Computed values

Within ωB97X-D3(BJ), the transition state for gas-phase ligand exchange between IrCl3 and SiH(CH3)3 to give IrHCl2 and SiCl(CH3)3 (reaction path with spin multiplicity 3, step 2 of 2) is found to have a Si-Cl distance (bond that the reaction forms) of 2.48 Å and a Si-Cl Mayer bond order (bond that the reaction forms) of 0.54.

the protonolysis reaction SiHCl<sub>3</sub>(g) + PH<sub>3</sub>(g) → PH<sub>2</sub>SiHCl<sub>2</sub>(g) + HCl(g) was studied in ωB97X-D3(BJ), where its Si-Cl distance (reacting bond in the first reactant) equals 2.03 Å, its Si-Cl Mayer bond order (reacting bond in the first reactant) equals 1.22, its Hirshfeld charge on the Si in the first reactant equals 0.35 e, its H-P distance (reacting bond in the second reactant) equals 1.42 Å and its H-P Mayer bond order (reacting bond in the second reactant) equals 0.98.